According to r²SCAN+rVV10 with HSE06 band edges, a Mn₂Au(001) contact on AgScO₂(011̄2) (remark: this method failed a lab check: a barrier's change between two metals on one substrate) has an n-SBH of 0.71 eV and a p-SBH of 2.81 eV. At the r²SCAN+rVV10 with HSE06 band edges level, the diamond-structured C(111)–La(001) interface shows an n-SBH of 3.78 eV. According to r²SCAN+rVV10 with HSE06 band edges, the SnO₂(110)–Ag(001) interface has an n-SBH of -0.32 eV. Experiment gives Ag on SnO2 a Schottky barrier for electrons of 0.65 eV (298 K, photoresponse). According to r²SCAN with HSE06 band edges, CaAu₅ on top of O-terminated diamond(100) (remark: this method failed its lab check) has an n-SBH of 2.89 eV and a p-SBH of 2.40 eV. At the r²SCAN with HSE06 band edges level, V₃Si on top of Ge(111) shows an n-SBH of 0.57 eV and a p-SBH of 0.08 eV. According to r²SCAN+rVV10 with HSE06 band edges, a Nb₃Pt(110) contact on rhombohedral Al₂O₃(011̄2) (remark: this method failed a lab check: a barrier's change between two metals on one substrate) has an n-SBH of 2.97 eV and a p-SBH of 5.23 eV. At the r²SCAN+rVV10 with HSE06 band edges level, a Nb₃Te(110) contact on MgO(100) (remark: this method failed a lab check: a barrier's change between two metals on one substrate) shows an n-SBH of 2.50 eV and a p-SBH of 4.20 eV. At the r²SCAN+rVV10 with HSE06 band edges level, a NiMnSb(111) contact on SrF₂(111) (remark: this method failed a lab check: a barrier's change between two metals on one substrate) shows an n-SBH of 2.51 eV and a p-SBH of 6.57 eV.